H2 adsorbed on Si-terminated MnP-type RhSi(011) (axes b < a < c) precovered with 15.2 H per nm², 1.58 nm² cell | r2SCAN+rVV10//rev-vdW-DF2 (remark: the same calculation in rev-vdW-DF2 missed its lab check on clean surfaces) | adsorption energy (negative values indicate binding) -0.05 eV | ΔE_ads relative to the clean surface (positive = weaker adsorption) 0.00 eV
bilayer of H-WSTe (S-W-Te from the bottom) on H-WSTe (Te-W-S from the bottom) in AbA AbA stacking, atomic planes listed from the bottom, A/B/C for anions and a/b/c for cations | rev-vdW-DF2 (remark: not checked against measurements; sensitive to the choice of valence shells) | energy measured from that of the AbA BcB registry 85.76 meV per unit cell | vertical separation between the closest atomic planes of neighboring layers 3.604 angstrom
gaseous Hf(OB(OSiH3)2)Cl3 | ωB97X-D3(BJ) | molecular dipole moment 4.49 D
amorphous In-Ga-Zn oxide (In:Ga:Zn = 2:3:1), In atom (with a share of the trapped electrons; neighbours O at 2.11, 2.21, 2.23, 2.37 and 2.38 Å; nearest metal In at 2.80 Å; 4.42 Å from the defect) at an O vacancy holding one H (charge -1; as H on metal; the missing O was bonded to 3 In and 1 Ga; nearest metals Ga at 2.0 Å, In at 2.3 Å, In at 2.3 Å, In at 2.4 Å and Ga at 2.8 Å) | LAK ΔSCF on r2SCAN geometries (remark: not checked against measurements; a learned potential made the glass; it may ionize in a larger cell; metals trap two of the electrons, and in HSE06 such forms are almost never as stable as charge +1; includes a lasting rearrangement of the glass; without the cell's charged background, about 0.2 eV higher per unit of positive charge) | XPS chemical shift ΔEb of the In 3d level relative to its mean in the defect-free film -0.74 eV
gas-phase formation of Ti(CH3O)4 and HI from Ti(CH3O)3I and CH3OH by protonolysis | ωB97X-D3(BJ) | entropy change of the reaction at 298 K and 1 bar -9.0 J/(mol K) | zero-point vibrational energy contribution to the heat of reaction -14.8 kJ/mol
gallium(III) arsenide, pair made of arsenic-site oxygen and arsenic-site nitrogen, charge 0, spin 1/2, about Cs symmetry, nucleus: Ga with 1 N at 2.07 Å and 2 As at 2.55 Å, with the most spin | HSE06 (remark: this charge is never the stable one) | local spin population from Voronoi analysis 0.412 electrons | s-projected spin magnetization within the atom's PAW sphere 0.149 electrons | l = 1 component of the spin population in the atom's PAW sphere 0.160 electrons | atomic d spin population ρd (PAW sphere) 0.006 electrons
heavily Te-doped In2O3 (Ia-3) with 3.12% substitution on the In sublattice (9.5×10²⁰ cm⁻³), charge-neutral periodic doping, site bonded to 6 oxygen atoms, cell fixed to the undoped r2SCAN lattice, dopant site symmetry 3, no spin-orbit interaction | r2SCAN (remark: the same calculation in HSE06 missed its lab check; another form is close in energy, and other methods may prefer it) | theoretical bandgap shift of the undoped host with the same number of added electrons and a uniform compensating background -0.020 eV | absorption-edge upshift ΔE (undoped host + jellium, same electron concentration n) 1.206 eV | optical effective mass of the undoped host with the same number of electrons added in a jellium background 0.388 m0 | unscreened Drude plasma energy with the dopants replaced by jellium at the same free-electron density 1.84 eV
Ti2CN in I41/amd, sodium diffusing by the vacancy mechanism, ordered compound, not a random alloy, X_Ti–V_Ti pair (X = migrating atom) | r2SCAN | Bader charge of Na in the lowest-energy configuration 0.80 e | Na magnetic moment in the lowest-energy configuration 0 μ_B | ground-state relaxation volume 1.6 Å^3 | shortest Na-N distance in the lowest-energy state 2.21 angstrom | shortest Na-C distance in the lowest-energy state 2.24 angstrom
gallium(III) nitride, pair made of gallium-site beryllium and gallium-site beryllium, charge -1, Cs symmetry, local vibrational mode: the 9th highest of 9, in a phonon gap | r2SCAN (remark: its lab check passed, but had no case like this) | vibrational frequency in the harmonic approximation 429 cm⁻¹
amorphous In-Ga oxide (In:Ga = 1:2), O atom (neighbours Ga at 1.84 Å (which has 4 O), Ga at 1.90 Å (4 O), Ga at 1.93 Å (4 O); 3.87 Å from the defect) at an O vacancy (charge +2; the missing O was bonded to 2 In and 1 Ga; nearest metals Ga at 2.2 Å, In at 2.5 Å, Ga at 2.5 Å, In at 2.9 Å and In at 3.5 Å), 1 eV broadening, energy scale calibrated to ZnO's measured peak | LAK with a full core hole on r2SCAN geometries (remark: such values missed their lab check; a learned potential made the glass) | O K-edge absorption threshold (taken at a cross-section of 0.25 Mb) 532.99 eV | centre of gravity of the oxygen K-edge X-ray absorption spectrum over 528–548 eV 538.76 eV | O K-edge NEXAFS peak position (1st of 2) 534.6 eV | E_peak (O K-edge XAS, 2nd of 2 peaks) 537.6 eV
HfO2 in Pca21, La on Hf's site, charge +2, spin 3/2, about C1 symmetry, nucleus: O with 1 O at 2.08 Å and 4 Hf at 2.20 to 2.32 Å, 6.33 Å from the atom with the most spin | r2SCAN on HSE06 geometries (remark: a lower, rearranged state exists; the ground state is unsure; the defect's images may have set the spin's place; the electron may be partly the host's own) | quadrupolar coupling constant χ of oxygen-17 -5.83 MHz | local spin population from Voronoi analysis 0.375 electrons
Nb_6 on single-layer MoSe2, lowest-energy isomer identified, without surface reaction | PBEsol (remark: the same calculation in r2SCAN+rVV10 missed its lab check; rests on an intact structure that is metastable against reacting with the surface) | energy cost of dividing into two surface-bound clusters with 4 and 2 atoms 4.78 eV
cobalt disilicide in Fm-3m, Pd randomly substituted for Co, Co-site fraction 9%, overall site fraction 2.9/100 | PBEsol | N(EF) 0.30 states/(eV atom)
zirconium orthosilicate in I41/amd, pair made of silicon-site phosphorus and oxygen-site fluorine, charge 0, Cs symmetry, local vibrational mode: the only one, mostly of atoms other than the defect's P and F, in a phonon gap | PBEsol at r2SCAN's lattice (remark: its lab check passed, but had no case like this) | vibrational frequency in the harmonic approximation 815 cm⁻¹
hafnium zirconate in Pc, hafnium-site platinum, polar orthorhombic phase, Hf and Zr in alternate (001) planes, charge -1, spin 1/2, about C1 symmetry, nucleus: Zr with 7 O at 2.03 to 2.28 Å, 3.22 Å from the atom with the most spin | PBEsol on HSE06 geometries | local spin population from Voronoi analysis -0.002 electrons
bimolecular gas-phase exchange HfCl4 + Ga(CH3)3 → Hf(CH3)Cl3 + Ga(CH3)2Cl | r2SCAN-D4//ωB97X-D3(BJ) (remark: not checked against measurements) | enthalpy of reaction at 298 K 33.7 kJ/mol
carbon in Fd-3m, nitrogen in an interstitial position, net magnetization 0 μB (q = +1), 1 μB (q = 0) | HSE06 (remark: other motions may carry the capture; such barriers missed their lab check, and real ones can be far lower) | hole capture barrier from Marcus theory (initial charge state 0) 0.61 eV
reaction SiH3N(CH3)2* → N(CH3)2* + SiH3* on Ru/Si-terminated CsCl-type RuSi(110) precovered with 7.2 Cl per nm², surface cell area 0.97 nm² | harmonic transition-state theory on r2SCAN+rVV10//rev-vdW-DF2 (remark: the same calculation in rev-vdW-DF2 missed its lab check on clean surfaces' barriers; the surface itself rearranges; the layer rearranges into a higher form than its reference, and a lower one may exist; the barrier may be too high, as the path starts above the reactants' lowest state; only an estimate, as no saddle converged; may be too fast, as any rise to the separated fragments isn't counted) | log10 k_fwd (s⁻¹) at 200 °C -20.3 | log10 k_fwd (s⁻¹) at 300 °C -14.8 | log10 k_fwd (s⁻¹) at 400 °C -10.9
amorphous gallium zinc oxide with an atomic Ga:Zn ratio of 1:5, Ga atom (bonded to 4 O; 2.89 Å from the defect) at an O vacancy holding one H (charge +1; as H on metal; the missing O was bonded to 1 Ga and 2 Zn; nearest metals Zn at 1.7 Å, Zn at 1.8 Å, Ga at 2.9 Å, Zn at 3.0 Å and Zn at 3.5 Å) | HSE06 on r2SCAN geometries (remark: such values missed their lab check; a learned potential made the glass) | ⁷¹Ga quadrupolar coupling constant C_Q -14.2 MHz
Mo(110), with half a layer of O in threefold hollows (2×1), C atom (in C12H27HfO3; bonded to O and 3 C; one of 3 alike) of reacted Hf(OtBu)4 (split into C12H27HfO3 (on O) and C4H9O (on Mo)), coverage 0.55 per nm² | PBEsol ΔSCF on r2SCAN+rVV10 geometries (remark: its lab check passed, but had no case like this; other products may be lower) | C 1s binding energy (referenced to the Fermi level, calibrated to one measured line) 286.36 eV
o-ZrO2 (Pca21) with 12.5 cation % Al filled layer by layer into adjacent cation planes stacked along [001] and compensating vacancies at 3.12% of the O positions, σ = 0, Zr28Al4O62 supercell | r2SCAN (remark: the polar phase is strongly distorted) | mean static k value at fixed strain 26.9 | static dielectric tensor component ε11 at fixed strain, with 1 along the long axis a 20.5 | κ along b (static, fixed strain) 28.8 | polar-axis (c) static dielectric constant, strain-clamped 31.3
amorphous Al2O3 on amorphous SiO2, O atom (bonded to 2 Si at 1.60 to 1.61 Å with an angle of 150°; 2.4 Å from the defect's centre; 6.4 Å into the amorphous SiO2 from the other interface) at an O vacancy (charge 0; 5.9 Å into the amorphous SiO2 from the interface) in a stack | PBEsol ΔSCF on HSE06 geometries (remark: atoms' shifts narrowly missed their lab check; one small model of the interface) | O 1s binding energy shift with respect to the same atom without the defect -0.25 eV | initial-state O 1s binding energy shift relative to the same atom in the defect-free structure 0.04 eV | final-state contribution to the O 1s core-level shift relative to the same atom without the defect -0.29 eV
InAs (F-43m) with P on 1.56% of the As sites (2.8×10²⁰ cm⁻³), periodic array of neutral dopants, at the undoped r2SCAN+rVV10 lattice, no spin-orbit coupling | TASK on r2SCAN geometries (remark: the same calculation in HSE06 missed its lab check) | theoretical dopant-induced band-gap change ΔEg between host-derived band edges 0.007 eV
12.5 cat.% La-doped tetragonal (P42/nmc) HfO2 with charge-compensating vacancies on 3.12% of the oxygen sites and the dopants filling consecutive cation planes perpendicular to the c axis of the polar phase, σ = 0, Hf28La4O62 supercell | r2SCAN+rVV10 (remark: the tetragonal cell is distorted, and is tetragonal only on average) | mean qB(La) 2.16 e | mean qB(Hf) 2.73 e | mean qB(O) -1.37 e
Si3N4/GaN (polar faces), N vacancy (charge +1; 3.3 Å into the GaN from the interface at the N face (000-1) of GaN; nearest its centre are Ga at 1.9 Å, Ga at 1.9 Å and Ga at 2.0 Å) in a stack | PBEsol on HSE06 geometries (remark: atoms' shifts narrowly missed their lab check; one small model of the interface) | defect-induced chemical shift of the nitrogen 1s binding energy (initial state, one atom, lower-valued of 2 environments at 3.2 Å from the defect centre) 0.28 eV | average initial-state N 1s BE shift due to the defect for the 2 atoms in the higher-valued of 2 groups 3.2 Å from its center 0.45 eV | mean initial-state N 1s core-level shift (CLS) in binding energy due to the defect for 2 atoms at 3.3 Å from its centre (lower in value of 2 inequivalent sets there) 0.32 eV | defect-induced initial-state N 1s binding-energy shift for one atom 3.3 Å from the defect center (higher-valued of 2 site types at that distance) 0.56 eV | initial-state contribution to the defect-induced Ga 2p binding-energy shift of an atom 3.4 Å from the defect's center 0.24 eV | initial-state contribution to the defect-induced N 1s binding-energy shift of an atom 3.5 Å from the defect's center 0.59 eV
H2O(ads) → OH(ads) + H(ads) on HfSi(210) (Si termination, b < c < a setting) | harmonic transition-state theory on RPBE//rev-vdW-DF2 | log10 k_fwd (s⁻¹) at 200 °C 7.8 | log10 k_fwd (s⁻¹) at 300 °C 8.6 | log10 k_fwd (s⁻¹) at 400 °C 9.1 | log₁₀(k_−1/s⁻¹), reverse step, per site with θ = 1 for each reacting adsorbate, T = 300 °C 3.4 | log10 of the reactive sticking coefficient at 300 °C -2.0
freestanding HfO2 membrane with (001) faces and 6 cation layers, derived from the polar oIII polymorph (Pca2_1), polar axis c, 1×2 cell, with 2 × (OH⁻ added on the positive face and H⁺ added on the negative face), doped with 1 Y for Hf and 1 interstitial H per 52 Å² cell, dopants in the middle layers | r2SCAN on r2SCAN+rVV10 geometries (remark: not checked against measurements; includes a rearrangement of a face; sensitive to the arrangement of H; its sign can depend on which middle layer the dopants took) | change in E_vac(positive polar face) − E_vac(negative polar face) due to doping -1.52 eV
bimolecular gas-phase exchange WH3Cl2 + BH3 → WH4Cl + BH2Cl | ωB97X-D3(BJ) | internuclear separation of the reacting W–Cl bond in the first reactant 2.24 angstrom | Mayer bond order (MBO) of the reactive W–Cl bond in the first reactant 1.19 | W Hirshfeld charge (first reactant) 0.41 e | length of the reacting B–H bond in the second reactant 1.20 angstrom | B–H Mayer bond order in the second reactant (reacting bond) 0.98 | B Hirshfeld charge (reactant 2) 0.18 e
(110) face of bare tantalum, ordered monolayer of the alkyne C8H6 (R-C≡CH → RCC* + ½ H2, R = phenyl), 5.21 molecules per square nanometre, with 2 in the computational cell | r2SCAN+rVV10 on rev-vdW-DF2 geometries (remark: this kind of calculation missed its lab check; such changes were mostly too negative) | WF shift vs. uncoated substrate -0.93 eV
amorphous SiOₓ with x = 1.5 (modelled as Si44O66), reaction Si-O + NH3 → Si-NH2 + H-O of one molecule with one Si-O bond, at one 1.62 Å bond picked as typical, with the attacked Si bonded to 3 O and 1 Si, and the leaving O to 2 Si at an angle of 150° to the bond, in the product | r2SCAN+rVV10 (remark: the glass is a bond-switching model; other bonds change too) | distance of the departing oxygen atom from the attacked silicon atom 2.80 angstrom | interatomic distance from the attacked Si center to the N of the reacting molecule 1.80 angstrom | separation of the migrating hydrogen from the molecule-derived nitrogen 3.29 angstrom | distance between the leaving O and the transferred H 0.97 angstrom
hydroxylated rutile SnO2(110) with 4.7 terminal and 4.7 bridging OH per nm², C atom (in C2H5O; bonded to 3 H and C) of the adsorbed product of the step OH* + EtOH → OEt* + H2O, surface coverage 0.78 nm⁻² | r2SCAN ΔSCF on r2SCAN+rVV10 geometries (remark: its lab check passed, but had no case like this; the product may have lower forms) | C 1s binding energy (referenced to the vacuum level of the adsorbate-free surface, calibrated to one measured line) 289.79 eV
orthorhombic (Pca2_1) Hf0.5Zr0.5O2(001) ferroelectric capacitor with Ti-terminated TiN(111) electrodes at zero bias, 8 cation planes thick, ordered alloy, rock-salt TiN strained to fit the film, abrupt single-domain model, polarization counted from cubic fluorite, polarized from bottom to top, with one added H atom between cation planes 7 and 8 from the bottom, one per 79 Å², neutral cell | RPBE on r2SCAN+rVV10 geometries (remark: not checked against measurements; the film became distorted at an interface) | added-H formation energy with H2 at 0 K as reference, no corrections 0.33 eV